DFT results

| Crystal | Symmetry | Theory | Remark | Calculated bandgap energy [eV] |
|---|---|---|---|---|
| La3Zr5Ta2 | Pm | r2SCAN meta-GGA | - | 0.00 |
| Nd2Tb4O8(O2) | C2/m | r2SCAN meta-GGA | 4f levels left out | 4.06 |
| NiSnSb2S6 | P-31m | r2SCAN+rVV10 | - | 0.00 |
| SrAcFeTaO6 | P1 | r2SCAN+U | - | 2.39 |
| SbI2Cl | P-1 | r2SCAN+rVV10 | - | 2.36 |
| Zr3CoZn | Cmcm | r2SCAN meta-GGA | - | 0.00 |
| MgNpTiO6 | P-31c | r2SCAN meta-GGA | - | 1.84 |
| CuGe2As3 | Cc | HSE06 with spin-orbit coupling | - | 0.00 |
| Tl2W2O7 | P-1 | r2SCAN meta-GGA | - | 3.64 |
| Zr3VO | Pm-3m | r2SCAN meta-GGA | - | 0.00 |
| double perovskite Cs2AgInF6 | - | HSEsol | - | 4.05 |
| TbH3 (terbium trihydride) | P213 | r2SCAN meta-GGA | 4f levels left out | 0.26 |